Simulation summary

SnGeSi₂O₈ (space group P1), -1.2% biaxial strain in the (001) plane
functional: HSE06@PBE
computed minimum direct energy gap: 5.018 eV

ordered InCl₀.₅Br₀.₅, two-dimensional crystal, +2% biaxial strain in its plane
functional: r2SCAN
computed minimum direct energy gap: 2.837 eV

SiGe (space group P-6m2)
functional: HSE06@PBE
computed minimum direct energy gap: 1.089 eV

indium monoselenide (InSe), two-dimensional crystal, +1% biaxial strain in its plane
functional: r2SCAN
computed minimum direct energy gap: 2.281 eV